DFT results

Within DFT-PBEsol, Pt_{Ag} (site 1 of 2) in AuAg2Sn (I-4m2, tetragonal) (1-in-16 replacement) is found to have a mean density of states in a window of roughly ±0.4 eV centred on EF of 0.237 states/eV per atom.
Within DFT-HSE06, H_{O} (3-fold site) in LuSeO3F (P21/m, monoclinic) (1-in-12 replacement) is found to have a unit cell dimension a of 4.325 Å, a cell length b of 6.899 Å, a c of 6.507 Å, a mean dopant–nearest-neighbour distance of 2.148 Å and a lattice volume change on a per-atom basis of -0.220 %.
Within PBEsol+DMFT, LaCoB2 (Cc, monoclinic) is found to have a long-time d-shell moment in the paramagnet (maximum over sites) of 0.177 μ_B, a maximum instantaneous local moment of a d shell of 1.475 μ_B and a ratio of the quasiparticle effective mass to the band mass of 1.260.
Within DFT-PBEsol, a (101) thin film of CdO (t ≈ 10 Å, outermost Cd atoms replaced with Hg) is found to have an ionisation energy of 5.9 eV.
a (11-20)-oriented YAlCO surface (R-3m, rhombohedral) (film thickness 8.6 Å) was studied in DFT-PBEsol, where its surface formation energy equals 1.9 J/m^2.
Within DFT-r2SCAN, Pd3NiGe4 (Pm, monoclinic) is found to have a formation enthalpy of -0.4 eV/atom.
W8Ge2GaSi13 (Imm2) (far pair) was studied in rev-vdW-DF2, where its mean density of states in a window of roughly ±0.4 eV centred on EF equals 0.205 states/eV per atom.
Within HSEsol, P substituting for C in Ni6Zn2C (P4/mmm) (1 in 4) is found to have a mean density of states in a window of roughly ±0.4 eV centred on EF of 0.292 states/eV per atom.
Within MVS, a (110)-oriented RuRhAl2 surface (Fm-3m, cubic) (film thickness 6.3 Å) is found to have a computed bandgap of 0.0 eV.
ordered Sn0.5Ge0.5Te (Fdd2, orthorhombic) was studied in DFT-r2SCAN, where its unit cell dimension a equals 8.662 Å, its cell length b equals 12.38 Å, its c equals 9.158 Å, its mass per unit volume equals 6.040 g/cm³, its average nearest-neighbor distance equals 2.852 Å and its minimum nearest-neighbour distance equals 2.793 Å.
Within DFT-HSE06, a (11-20)-oriented SrIrNiZn surface (R3m, rhombohedral) (film thickness 8.4 Å) is found to have a mean density of states in a window of roughly ±0.2 eV centred on EF of 0.444 states/eV per atom.
Pt_{Si} (10-fold site) in Ta5Si3 (Fmmm, orthorhombic) (1-in-12 replacement) was studied in DFT-HSE06, where its mean density of states in a window of roughly ±0.4 eV centred on EF equals 0.251 states/eV per atom.
Within PET-OMat-S (machine-learned potential), C_{Si}^{×} (site 2 of 2) in NbSi4C5 (I-4m2, tetragonal) (50-atom supercell, referenced to the pure elements) is found to have a defect formation energy of 3.3 eV.
Within DFT-r2SCAN, Y4TaN5 (I4, tetragonal) is found to have a volume of 14 Å³/atom.
Within optPBE-vdW, RuIrCu3Al5 (Cm, monoclinic) is found to have a mean density of states in a window of roughly ±0.4 eV centred on EF of 0.332 states/eV per atom.
I substituting for Br in Ag3Br2Cl2 (P-1) (1 in 10) was studied in WC (remark: doubtful: it includes the strain energy of another functional's geometry), where its substitutional energy equals 0.2 eV.
Within DFT-HSE06, the (11-20) surface of NiAs-type TiSe (P63/mmc) (6.7 Å film) is found to have a mean density of states in a window of roughly ±0.2 eV centred on EF of 0.397 states/eV per atom.
Au_{Co} (next to 8 Co and 4 Fe) in FeCo2Ni2 (I4mm, tetragonal) (1-in-18 replacement) was studied in r2SCAN+rVV10 (remark: doubtful: it includes the strain energy of another functional's geometry), where its substitutional energy equals 0.9 eV.
Sn_{Ni} in Ni (1-in-27 replacement) was studied in TM, where its mean density of states in a window of roughly ±0.4 eV centred on EF equals 1.332 states/eV per atom, its spin polarization near the Fermi level equals -64.09 % and its maximum spin magnetic moment on a single atom equals 0.679 μ_B.
Within PBEsol+SOC, U3Ga5 (Cmmm, orthorhombic) is found to have a mean density of states in a window of roughly ±0.4 eV centred on EF of 1.561 states/eV per atom.
Ru_{Si} (site 2 of 5) in 15R-SiC (1-in-20 replacement) was studied in DFT-PBEsol, where its substitutional energy equals 4.2 eV.
Within DFT-HSE06, La3Zn2Al (P4/mmm) is found to have a mean density of states in a window of roughly ±0.2 eV centred on EF of 0.876 states/eV per atom.
a (11-20)-oriented BaPdCuGa surface (R3m, rhombohedral) (film thickness 6.6 Å) was studied in DFT-PBEsol, where its mean density of states in a window of roughly ±0.2 eV centred on EF equals 0.532 states/eV per atom.
a (11-20)-oriented BaPdZn2 surface (R3m, rhombohedral) (film thickness 6.6 Å) was studied in HSE12s, where its mean density of states in a window of roughly ±0.2 eV centred on EF equals 0.513 states/eV per atom.